Calculated properties

Q: What does r²SCAN give for Cr2Ti(001) (space group P4/nmm, tetragonal)?
A: The r²SCAN adsorption energy of OH is -1.95 eV, the chlorine adsorption energy calculated with the r²SCAN functional is -2.70 eV and the atomic chlorine adsorption energy minus OH adsorption energy from the r²SCAN meta-GGA is -0.75 eV.

Q: What does r²SCAN give for Hf2Sb3Zn(001) (space group P-4m2, tetragonal) (slab: large)?
A: The r²SCAN adsorption energy of OH is -0.38 eV.

Task: estimate the r²SCAN result for the (0001) surface of Zr12Au4C9Bi6 (space group P-31m).
Answer: r²SCAN adsorption energy of OH 1.54 eV, r²SCAN adsorption energy of H2O -0.09 eV and OH adsorption energy minus H2O adsorption energy with the r2SCAN meta-GGA functional 1.63 eV

Task: estimate the r²SCAN result for Cu3HfS4(011) (space group Amm2, orthorhombic).
Answer: r²SCAN adsorption energy of OH 0.76 eV, r²SCAN adsorption energy of OOH 4.25 eV and OH adsorption energy minus OOH adsorption energy with the r2SCAN meta-GGA functional -3.49 eV

Task: estimate the r²SCAN result for GaSb6Ti10(11-20) (space group P-31m, trigonal).
Answer: r²SCAN adsorption energy of OH -2.15 eV, chlorine adsorption energy calculated with the r²SCAN functional -2.37 eV and atomic chlorine adsorption energy minus OH adsorption energy from the r²SCAN meta-GGA -0.22 eV

Q: What does r²SCAN give for Al17Co21PdTe2(001) (space group I4mm, tetragonal)?
A: The r²SCAN adsorption energy of OH is 1.05 eV, the r²SCAN adsorption energy of H2O is -0.25 eV and the OH adsorption energy minus H2O adsorption energy with the r2SCAN meta-GGA functional is 1.30 eV.

Q: What does r²SCAN give for As3LuZr2(001) (space group Fmmm, orthorhombic) (slab: large)?
A: The r²SCAN adsorption energy of OH is -1.17 eV.

Q: What does r²SCAN give for the (0001) surface of HfTi3PtB7 (space group P-3m1) (slab: large)?
A: The r²SCAN adsorption energy of OH is 0.83 eV.